Computed values

pyrite-type ZnSe2 in Pa-3, no. 205, (110) surface plane, film thickness 8.8 Å / HSE06@PBE / IP: 5.7 eV
VRuO4 in P21/c, no. 14, (010) surface plane, film thickness 4.7 Å / DFT (LDA) / electron work function: 5.8 eV
MnMoO4 in P2/c, no. 13, neutral Li at an interstitial site (Li_i), simulation box of 24 atoms / DFT (LDA) (remark: not the ground state; doubtful: the moment doesn't fit the electron count, so bands are partly filled on this k-mesh) / computed gap between the highest occupied and lowest unoccupied levels: 0.000 eV
NbMo2S6 in Cm, no. 8, 2D sheet, 1-layer-thick film / PBE+D3(BJ) / density of electronic states g(E) within roughly 0.2 eV on either side of the Fermi level: 0.454 states/eV per atom
Cd5SeTe4 in R3m, (010) surface, 6.8 Å film / DFT-PBE / conduction band minimum below the vacuum level: 3.5 eV
Cd2SbPS6, 2D sheet / DFT-HSE06 (remark: doubtful) / IP: 6.8 eV
WMoCuAl5 in P4/mmm, no. 123 / SCAN (remark: doubtful: it includes the strain energy of another functional's geometry) / formation energy: -0.2 eV per atom
In5AlSb6 in Cm, no. 8, Cd dopant on an In site (Cd_In) (site 1 of 5), with 6.67% cadmium / DFT-PBE / lattice parameter a: 20.20 Å / b: 4.638 Å / lattice constant c: 9.277 Å / mean distance between the dopant and its 4 nearest neighbours: 2.825 Å / relative change in volume per atom: -0.329 %